Simulation summary

At the DFT (r2SCAN) level, MgZr2Rh3 (Cmmm) shows a calculated E_g of 0.00 eV.

According to DFT (r2SCAN), Al5ZnY6 (Cmmm) has a partial DOS of Y 4d states at E_F per eV and Y atom of 0.50, a partial DOS of Zn 3d states at E_F per eV and Zn atom of 0.009 and a partial DOS of Al 3p states at E_F per eV and Al atom of 0.13.

At the hybrid DFT (HSE06) level, Zr2Y2O5S2 (I4/mmm) shows a calculated lowest direct bandgap of 3.38 eV and a calculated E_g^SOC of 3.34 eV.

According to DFT (r2SCAN), Zn5Rh6Ge (Cmmm) has an E_form of -0.53 eV atom⁻¹.

At the DFT (r2SCAN) level, ZnRuFeW (F-43m) shows an electron occupation of the 5d subshell per tungsten atom of 5.0, an occupied W 5d band centre relative to E_F of -3.19 eV, an electron occupation of the 3d subshell per iron atom of 6.8, an occupied Fe 3d band centre relative to E_F of -2.40 eV, an electron occupation of the 4d subshell per ruthenium atom of 7.5 and an occupied Ru 4d band centre relative to E_F of -3.04 eV.

According to DFT (r2SCAN), the 237Np Mössbauer spectrum of RbNa2Np2O7 (P-1) has an average Mössbauer isomer shift (IS) referenced to NpAl2 of -46 mm/s.

According to r²SCAN+U, CoSnS2O8 (P-1) has a maximum integrated spin magnetization within an atomic sphere of 2.62 μB.

According to DFT (r2SCAN), GaDy (Cmcm) (remark: 4f moments left out) has a logarithmic volume derivative of the magnetic moment of -0.43 and a bulk modulus (K) of 73.6 GPa.